Computed values

Within ωB97X-D3(BJ), the transition state of the gas-phase silylation SiF4 + Si2H6 → SiH3SiF3 + SiH3F (singlet path) is found to have an imaginary-mode wavenumber (magnitude) of 262 1/cm, an internuclear distance R(Si–Si) of the extra bond between the two reacting species of 2.69 Å, a bond order from Mayer analysis of the extra Si···Si contact between the two reacting species of 0.28 and an overall charge on the first reactant's atoms by Hirshfeld (stockholder) partitioning of -0.21 e.
BH3* → BH2* + H* on Mo(110) precovered with 2.9 (CH3)3CN/nm² (cell cross-section 1.75 nm^2) was studied in rev-vdW-DF2 (remark: this method missed its lab check on clean surfaces' barriers; the barrier may be too high, as the path starts above the reactants' lowest state; any barrier to entering the layer is left out), where its TS energy vs. gas-phase reactant equals -2.46 eV.